DFT results

homogeneous gas-phase protolytic reaction between SnCl$_{4}$ and CH$_{3}$OH producing Sn(CH$_{3}$O)Cl$_{3}$ and HCl; transition-state theory with Eckart tunneling on PBE0-D3(BJ)//ωB97X-D3(BJ) (remark: the same calculation in ωB97M-V missed its lab check on rates); log10 of the bimolecular rate constant in cm³/(molecule·s) at 100 °C (high-pressure limit) -20.1; log10 of the bimolecular rate constant in cm³/(molecule·s) at 200 °C (high-pressure limit) -18.7; log10 of the bimolecular rate constant in cm³/(molecule·s) at 300 °C (high-pressure limit) -17.8; log10 of the bimolecular rate constant in cm³/(molecule·s) at 400 °C (high-pressure limit) -17.1
homogeneous gas-phase protolytic reaction between ZrCl$_{4}$ and HI producing ZrCl$_{3}$I and HCl; transition-state theory with Eckart tunneling on CCSD(T)//ωB97X-D3(BJ) (remark: the same calculation in ωB97M-V missed its lab check on rates; its basis overbinds saddles with such heavy atoms, so the barrier is probably too low); log10 of the bimolecular rate constant in cm³/(molecule·s) at 100 °C (high-pressure limit) -17.8; log10 of the bimolecular rate constant in cm³/(molecule·s) at 200 °C (high-pressure limit) -16.7; log10 of the bimolecular rate constant in cm³/(molecule·s) at 300 °C (high-pressure limit) -15.9; log10 of the bimolecular rate constant in cm³/(molecule·s) at 400 °C (high-pressure limit) -15.4
the gas-phase silylation NiCl2 + Si2H6 → Ni(SiH3)Cl + SiH3Cl; transition-state theory with Eckart tunneling on r²SCAN-D4//ωB97X-D3(BJ) (ωB97X-V for some structures) (remark: not checked against measurements); log10 of the bimolecular rate constant in cm³/(molecule·s) at 100 °C (high-pressure limit) -16.4; log10 of the bimolecular rate constant in cm³/(molecule·s) at 200 °C (high-pressure limit) -15.8; log10 of the bimolecular rate constant in cm³/(molecule·s) at 300 °C (high-pressure limit) -15.3; log10 of the bimolecular rate constant in cm³/(molecule·s) at 400 °C (high-pressure limit) -14.9
the gas-phase abstraction TaH3Cp2 + H → TaH2Cp2 + H2; transition-state theory with Eckart tunneling on PBE0-D3(BJ)//ωB97X-D3(BJ) (remark: not checked against measurements; strong spin-orbit coupling is left out); log10 of the bimolecular rate constant in cm³/(molecule·s) at 100 °C (high-pressure limit) -9.7; log10 of the bimolecular rate constant in cm³/(molecule·s) at 200 °C (high-pressure limit) -9.8; log10 of the bimolecular rate constant in cm³/(molecule·s) at 300 °C (high-pressure limit) -9.8; log10 of the bimolecular rate constant in cm³/(molecule·s) at 400 °C (high-pressure limit) -9.8
gas-phase abstraction Rh(acac)(cod) + H → Rh(CH3C(O)CHC(CH2)O)(cod) + H2, acac: acetylacetonate, cod: 1,5-cyclooctadiene; transition-state theory with Eckart tunneling on ωB97M-V//ωB97X-D3(BJ) (remark: not checked against measurements); log10 of the bimolecular rate constant in cm³/(molecule·s) at 100 °C (high-pressure limit) -14.8; log10 of the bimolecular rate constant in cm³/(molecule·s) at 200 °C (high-pressure limit) -14.0; log10 of the bimolecular rate constant in cm³/(molecule·s) at 300 °C (high-pressure limit) -13.4; log10 of the bimolecular rate constant in cm³/(molecule·s) at 400 °C (high-pressure limit) -13.0
ligand-exchange reaction Si(CH$_{3}$)$_{3}$(N(CH$_{3}$)$_{2}$) + SiH$_{2}$Cl$_{2}$ → SiCl(CH$_{3}$)$_{2}$(N(CH$_{3}$)$_{2}$) + SiH$_{2}$ClCH$_{3}$ in the gas phase; transition-state theory with Eckart tunneling on PW6B95-D3(BJ)//ωB97X-D3(BJ) (remark: not checked against measurements); log10 of the bimolecular rate constant in cm³/(molecule·s) at 100 °C (high-pressure limit) -40.0; log10 of the bimolecular rate constant in cm³/(molecule·s) at 200 °C (high-pressure limit) -34.9; log10 of the bimolecular rate constant in cm³/(molecule·s) at 300 °C (high-pressure limit) -31.5; log10 of the bimolecular rate constant in cm³/(molecule·s) at 400 °C (high-pressure limit) -29.1
the gas-phase oxidative addition Rh(CH2CHCH2)(CO)2 + H2 → RhH2(CH2CHCH2)(CO)2; transition-state theory with Eckart tunneling on r²SCAN-D4//ωB97X-D3(BJ) (remark: the same calculation in ωB97M-V missed its lab check on rates; may be far slower at low pressure); log10 of the bimolecular rate constant in cm³/(molecule·s) at 100 °C (high-pressure limit) -17.8; log10 of the bimolecular rate constant in cm³/(molecule·s) at 200 °C (high-pressure limit) -16.6; log10 of the bimolecular rate constant in cm³/(molecule·s) at 300 °C (high-pressure limit) -15.8; log10 of the bimolecular rate constant in cm³/(molecule·s) at 400 °C (high-pressure limit) -15.2
the gas-phase ligand exchange SiHCl3 + Si2H6 → SiH2Cl2 + SiH3SiH2Cl; transition-state theory with Eckart tunneling on CCSD(T)//ωB97X-D3(BJ) (remark: not checked against measurements); log10 of the bimolecular rate constant in cm³/(molecule·s) at 100 °C (high-pressure limit) -40.8; log10 of the bimolecular rate constant in cm³/(molecule·s) at 200 °C (high-pressure limit) -35.1; log10 of the bimolecular rate constant in cm³/(molecule·s) at 300 °C (high-pressure limit) -31.4; log10 of the bimolecular rate constant in cm³/(molecule·s) at 400 °C (high-pressure limit) -28.8
gas-phase reaction Al(CH3CH(CH3)O)(CH3)2 + SiH3OH → Al(CH3CH(CH3)O)(OSiH3)(CH3) + CH4, second reactant: a molecular model of a lone silanol, in its smallest model; surface modeled: silica; transition-state theory with Eckart tunneling on ωB97M-V//ωB97X-D3(BJ) (remark: not checked against measurements; overstated, as the saddle lies below the reactants); log10 of the bimolecular rate constant in cm³/(molecule·s) at 100 °C (high-pressure limit) -13.7; log10 of the bimolecular rate constant in cm³/(molecule·s) at 200 °C (high-pressure limit) -14.2; log10 of the bimolecular rate constant in cm³/(molecule·s) at 300 °C (high-pressure limit) -14.4; log10 of the bimolecular rate constant in cm³/(molecule·s) at 400 °C (high-pressure limit) -14.6
the gas-phase addition MoO2F2 + CH3OH → MoO(CH3O)(OH)F2; transition-state theory with Eckart tunneling on r²SCAN-D4//ωB97X-D3(BJ) (remark: not checked against measurements; may be far slower at low pressure); log10 of the bimolecular rate constant in cm³/(molecule·s) at 100 °C (high-pressure limit) -17.7; log10 of the bimolecular rate constant in cm³/(molecule·s) at 200 °C (high-pressure limit) -17.1; log10 of the bimolecular rate constant in cm³/(molecule·s) at 300 °C (high-pressure limit) -16.6; log10 of the bimolecular rate constant in cm³/(molecule·s) at 400 °C (high-pressure limit) -16.3
the gas-phase reaction Hf(CH3)2Cp2 + cyclo[OSiH2OSiH2] → Hf(OSiH2OSiH2CH3)(CH3)Cp2, second reactant: a molecular model of a siloxane ring of two Si; surface modeled: silica; transition-state theory with Eckart tunneling on PW6B95-D3(BJ)//ωB97X-D3(BJ) (remark: not checked against measurements; overstated, as the saddle lies below the reactants); log10 of the bimolecular rate constant in cm³/(molecule·s) at 100 °C (high-pressure limit) -15.9; log10 of the bimolecular rate constant in cm³/(molecule·s) at 200 °C (high-pressure limit) -16.0; log10 of the bimolecular rate constant in cm³/(molecule·s) at 300 °C (high-pressure limit) -16.1; log10 of the bimolecular rate constant in cm³/(molecule·s) at 400 °C (high-pressure limit) -16.1
homogeneous gas-phase protolytic reaction between MoOF$_{4}$ and HCl producing MoOClF$_{3}$ and HF; transition-state theory with Eckart tunneling on CCSD(T)//ωB97X-D3(BJ) (remark: the same calculation in ωB97M-V missed its lab check on rates; part of the path wasn't followed, so the barrier may be higher; its basis overbinds saddles with such heavy atoms, so the barrier is probably too low); log10 of the bimolecular rate constant in cm³/(molecule·s) at 100 °C (high-pressure limit) -19.6; log10 of the bimolecular rate constant in cm³/(molecule·s) at 200 °C (high-pressure limit) -18.2; log10 of the bimolecular rate constant in cm³/(molecule·s) at 300 °C (high-pressure limit) -17.3; log10 of the bimolecular rate constant in cm³/(molecule·s) at 400 °C (high-pressure limit) -16.6
gas-phase reaction Hf(CH3)2Cp2 + HOSiH2OSiH2OH → Hf(OSiH2OSiH2OH)(CH3)Cp2 + CH4, second reactant: a molecular model of a pair of neighbouring silanols; surface modeled: silica; transition-state theory with Eckart tunneling on PW6B95-D3(BJ)//ωB97X-D3(BJ) (remark: not checked against measurements; a proton relay through the neighboring OH wasn't searched, and can be far lower); log10 of the bimolecular rate constant in cm³/(molecule·s) at 100 °C (high-pressure limit) -17.2; log10 of the bimolecular rate constant in cm³/(molecule·s) at 200 °C (high-pressure limit) -17.3; log10 of the bimolecular rate constant in cm³/(molecule·s) at 300 °C (high-pressure limit) -17.4; log10 of the bimolecular rate constant in cm³/(molecule·s) at 400 °C (high-pressure limit) -17.4
vapor-phase ligand metathesis of AlCl3 with Si2H6 giving AlHCl2 and SiH3SiH2Cl; transition-state theory with Eckart tunneling on PBE0-D3(BJ)//ωB97X-D3(BJ) (remark: not checked against measurements); log10 of the bimolecular rate constant in cm³/(molecule·s) at 100 °C (high-pressure limit) -21.5; log10 of the bimolecular rate constant in cm³/(molecule·s) at 200 °C (high-pressure limit) -20.0; log10 of the bimolecular rate constant in cm³/(molecule·s) at 300 °C (high-pressure limit) -18.9; log10 of the bimolecular rate constant in cm³/(molecule·s) at 400 °C (high-pressure limit) -18.2
gas-phase formation of SiH(CH$_{3}$)$_{3}$ and CH$_{3}$SiH$_{2}$SiH$_{3}$ from Si(CH$_{3}$)$_{4}$ and Si$_{2}$H$_{6}$ via ligand exchange; transition-state theory with Eckart tunneling on r²SCAN-D4//ωB97X-D3(BJ) (remark: not checked against measurements); log10 of the bimolecular rate constant in cm³/(molecule·s) at 100 °C (high-pressure limit) -54.2; log10 of the bimolecular rate constant in cm³/(molecule·s) at 200 °C (high-pressure limit) -45.8; log10 of the bimolecular rate constant in cm³/(molecule·s) at 300 °C (high-pressure limit) -40.3; log10 of the bimolecular rate constant in cm³/(molecule·s) at 400 °C (high-pressure limit) -36.4
RuO$_{4}$ + H$_{2}$O → RuO$_{3}$(OH)$_{2}$ (addition, gas phase); transition-state theory with Eckart tunneling on ωB97M-V//ωB97X-D3(BJ) (remark: not checked against measurements; may be far slower at low pressure); log10 of the bimolecular rate constant in cm³/(molecule·s) at 100 °C (high-pressure limit) -31.4; log10 of the bimolecular rate constant in cm³/(molecule·s) at 200 °C (high-pressure limit) -27.5; log10 of the bimolecular rate constant in cm³/(molecule·s) at 300 °C (high-pressure limit) -24.8; log10 of the bimolecular rate constant in cm³/(molecule·s) at 400 °C (high-pressure limit) -23.0
oxidative addition reaction W(CO)$_{5}$ + H$_{2}$O → WH(OH)(CO)$_{5}$ in the gas phase; transition-state theory with Eckart tunneling on PBE0-D3(BJ)//ωB97X-D3(BJ) (remark: the same calculation in ωB97M-V missed its lab check on rates; may be far slower at low pressure); log10 of the bimolecular rate constant in cm³/(molecule·s) at 100 °C (high-pressure limit) -24.8; log10 of the bimolecular rate constant in cm³/(molecule·s) at 200 °C (high-pressure limit) -22.3; log10 of the bimolecular rate constant in cm³/(molecule·s) at 300 °C (high-pressure limit) -20.6; log10 of the bimolecular rate constant in cm³/(molecule·s) at 400 °C (high-pressure limit) -19.3
gas-phase reaction Si(CH3)3(OCH3) + Si(OCH3)(OSiH3)3 → Si(CH3)3(OSi(OSiH3)3) + CH3OCH3, second reactant: a molecular model of a methoxy group; surface modeled: silica; transition-state theory with Eckart tunneling on PW6B95-D3(BJ)//ωB97X-D3(BJ) (remark: not checked against measurements); log10 of the bimolecular rate constant in cm³/(molecule·s) at 100 °C (high-pressure limit) -59.1; log10 of the bimolecular rate constant in cm³/(molecule·s) at 200 °C (high-pressure limit) -50.3; log10 of the bimolecular rate constant in cm³/(molecule·s) at 300 °C (high-pressure limit) -44.5; log10 of the bimolecular rate constant in cm³/(molecule·s) at 400 °C (high-pressure limit) -40.4
homogeneous gas-phase protolytic reaction between ZrF$_{4}$ and HCl producing ZrClF$_{3}$ and HF; transition-state theory with Eckart tunneling on r²SCAN-D4//ωB97X-D3(BJ) (remark: the same calculation in ωB97M-V missed its lab check on rates); log10 of the bimolecular rate constant in cm³/(molecule·s) at 100 °C (high-pressure limit) -13.1; log10 of the bimolecular rate constant in cm³/(molecule·s) at 200 °C (high-pressure limit) -13.0; log10 of the bimolecular rate constant in cm³/(molecule·s) at 300 °C (high-pressure limit) -12.9; log10 of the bimolecular rate constant in cm³/(molecule·s) at 400 °C (high-pressure limit) -12.8
gas-phase protolysis Ru(C2H5)Cp(CO)2 + CH3OH → Ru(C2H5)(CH3O)(CO)2 + CpH; transition-state theory with Eckart tunneling on ωB97M-V//ωB97X-D3(BJ) (remark: this method missed its lab check on rates; part of the path wasn't followed, so the barrier may be higher); log10 of the bimolecular rate constant in cm³/(molecule·s) at 100 °C (high-pressure limit) -34.7; log10 of the bimolecular rate constant in cm³/(molecule·s) at 200 °C (high-pressure limit) -30.4; log10 of the bimolecular rate constant in cm³/(molecule·s) at 300 °C (high-pressure limit) -27.7; log10 of the bimolecular rate constant in cm³/(molecule·s) at 400 °C (high-pressure limit) -25.7
gas-phase formation of TaHI$_{4}$ and AlH$_{2}$I from TaI$_{5}$ and AlH$_{3}$ via ligand exchange; transition-state theory with Eckart tunneling on PBE0-D3(BJ)//ωB97X-D3(BJ) (remark: not checked against measurements; in ωB97M-V at 300 °C it's limited by collisions, so only an upper bound; overstated, as the saddle lies below the reactants); log10 of the bimolecular rate constant in cm³/(molecule·s) at 100 °C (high-pressure limit) -9.4; log10 of the bimolecular rate constant in cm³/(molecule·s) at 200 °C (high-pressure limit) -9.3; log10 of the bimolecular rate constant in cm³/(molecule·s) at 300 °C (high-pressure limit) -9.3; log10 of the bimolecular rate constant in cm³/(molecule·s) at 400 °C (high-pressure limit) -9.3
gas-phase oxidative addition MoCp(CO)(NO) + NH3 → MoH(NH2)Cp(CO)(NO); transition-state theory with Eckart tunneling on ωB97M-V//ωB97X-D3(BJ) (ωB97X-V for some structures) (remark: this method missed its lab check on rates; may be far slower at low pressure; the pair may be trapped as a complex); log10 of the bimolecular rate constant in cm³/(molecule·s) at 100 °C (high-pressure limit) -16.0; log10 of the bimolecular rate constant in cm³/(molecule·s) at 200 °C (high-pressure limit) -15.5; log10 of the bimolecular rate constant in cm³/(molecule·s) at 300 °C (high-pressure limit) -15.1; log10 of the bimolecular rate constant in cm³/(molecule·s) at 400 °C (high-pressure limit) -14.8
the gas-phase reaction MoF6 + Si(NH2)(OSiH3)3 → Mo(NHSi(OSiH3)3)F5 + HF, second reactant: a molecular model of an amino group on oxide; surface modeled: silicon oxynitride; transition-state theory with Eckart tunneling on PW6B95-D3(BJ)//ωB97X-D3(BJ) (remark: not checked against measurements); log10 of the bimolecular rate constant in cm³/(molecule·s) at 100 °C (high-pressure limit) -25.3; log10 of the bimolecular rate constant in cm³/(molecule·s) at 200 °C (high-pressure limit) -23.5; log10 of the bimolecular rate constant in cm³/(molecule·s) at 300 °C (high-pressure limit) -22.3; log10 of the bimolecular rate constant in cm³/(molecule·s) at 400 °C (high-pressure limit) -21.4
MoO$_{2}$Cl$_{2}$ + SiH$_{4}$ → MoO(SiH$_{3}$)(OH)Cl$_{2}$ (addition, gas phase); transition-state theory with Eckart tunneling on CCSD(T)//ωB97X-D3(BJ) (remark: not checked against measurements; may be far slower at low pressure; its basis overbinds saddles with such heavy atoms, so the barrier is probably too low); log10 of the bimolecular rate constant in cm³/(molecule·s) at 100 °C (high-pressure limit) -37.6; log10 of the bimolecular rate constant in cm³/(molecule·s) at 200 °C (high-pressure limit) -32.5; log10 of the bimolecular rate constant in cm³/(molecule·s) at 300 °C (high-pressure limit) -29.1; log10 of the bimolecular rate constant in cm³/(molecule·s) at 400 °C (high-pressure limit) -26.7